DFT results

When tetragonal SnP is calculated with DFT-PBEsol, the (ρλ)_ab is 8.951 10⁻¹⁶ Ω m² and the ρλ along the c-axis is 41.95 10⁻¹⁶ Ω m².
When AlB2-type MoB₂ is calculated with optB86b-vdW, the (ρλ)_ab is 5.505 10⁻¹⁶ Ω m² and the ρλ along the c-axis is 4.638 10⁻¹⁶ Ω m².
We ran DFT-r2SCAN on hcp Cd and found that its (ρλ)_ab is 12.93 10⁻¹⁶ Ω m² and its ρλ along the c-axis is 11.92 10⁻¹⁶ Ω m².
When breithauptite (NiSb) (pressure: 20 GPa) is calculated with DFT-PBEsol, the (ρλ)_ab is 9.310 10⁻¹⁶ Ω m² and the ρλ along the c-axis is 10.35 10⁻¹⁶ Ω m².
When hexagonal AuCd [P6₃/mmc] (in the AuSn lattice) is calculated with DFT-PBEsol, the (ρλ)_ab is 12.51 10⁻¹⁶ Ω m² and the ρλ along the c-axis is 13.11 10⁻¹⁶ Ω m².
We ran DFT-PBEsol on gamma-MoC [P6̄m2] (pressure: 15 GPa) and found that its (ρλ)_ab is 14.77 10⁻¹⁶ Ω m² and its ρλ along the c-axis is 17.86 10⁻¹⁶ Ω m².
We ran DFT-PBEsol on purple plague (AuAl₂) [Fm3̄m] (+1% isotropic strain within the (001) plane) and found that its (ρλ)_ab is 9.894 10⁻¹⁶ Ω m², its ρλ along the c-axis is 10.59 10⁻¹⁶ Ω m², its ΔE vs. the undeformed cell is 1.325 meV/atom and its mean biaxial stress (tension positive) is 1.214 GPa.
When cubic AuIn₂ [Fm3̄m] (+1.6% isotropic strain within the (001) plane) is calculated with DFT-PBEsol, the (ρλ)_ab is 10.96 10⁻¹⁶ Ω m², the ρλ along the c-axis is 11.77 10⁻¹⁶ Ω m², the ΔE vs. the undeformed cell is 2.270 meV/atom and the mean biaxial stress (tension positive) is 1.307 GPa.
When RuAl2 [P4/mmm] is calculated with DFT-PBEsol, the (ρλ)_ab is 9.261 10⁻¹⁶ Ω m² and the ρλ along the c-axis is 12.84 10⁻¹⁶ Ω m².
We ran DFT-PBEsol on B2 AuZn [Pm3̄m] (+1.6% isotropic strain within the (001) plane) and found that its (ρλ)_ab is 8.115 10⁻¹⁶ Ω m², its ρλ along the c-axis is 8.072 10⁻¹⁶ Ω m² and its mean biaxial stress (tension positive) is 0.875 GPa.
When AuCu3-type YIn3 [Pm-3m] (+1.5% biaxial strain in the (001) plane) is calculated with DFT-r2SCAN, the (ρλ)_ab is 12.73 10⁻¹⁶ Ω m², the ρλ along the c-axis is 10.69 10⁻¹⁶ Ω m², the ΔE vs. the undeformed cell is 4.387 meV/atom and the mean biaxial stress (tension positive) is 1.779 GPa.
We ran DFT-PBEsol on D022-TiGa₃ and found that its (ρλ)_ab is 13.81 10⁻¹⁶ Ω m² and its ρλ along the c-axis is 15.14 10⁻¹⁶ Ω m².
When trigonal HfZr₂CN₂ [P3̄m1] is calculated with DFT-r2SCAN, the (ρλ)_ab is 9.384 10⁻¹⁶ Ω m², the ρλ along the c-axis is 12.93 10⁻¹⁶ Ω m², the Poisson's ratio (Hill) is 0.218, the longitudinal acoustic velocity (polycrystalline average) is 7.275 km/s, the transverse acoustic velocity vT in polycrystalline form is 4.370 km/s and the Debye temperature ΘD from the average sound velocity is 623.7 K.
We ran DFT-PBEsol on tetragonal In [I4/mmm] (+0.5% isotropic strain within the (001) plane) and found that its (ρλ)_ab is 6.726 10⁻¹⁶ Ω m², its ρλ along the c-axis is 7.478 10⁻¹⁶ Ω m², its ΔE vs. the undeformed cell is -0.021 meV/atom and its mean biaxial stress (tension positive) is 0.185 GPa.
We ran DFT-r2SCAN on TiAl3-type InPd₃ [I4/mmm] and found that its (ρλ)_ab is 12.73 10⁻¹⁶ Ω m² and its ρλ along the c-axis is 9.516 10⁻¹⁶ Ω m².
We ran DFT-PBEsol on rock-salt ZrN [Fm-3m] (-1.5% biaxial strain in the (001) plane) and found that its (ρλ)_ab is 6.372 10⁻¹⁶ Ω m², its ρλ along the c-axis is 6.604 10⁻¹⁶ Ω m², its ΔE vs. the undeformed cell is 11.39 meV/atom and its mean biaxial stress (tension positive) is -10.76 GPa.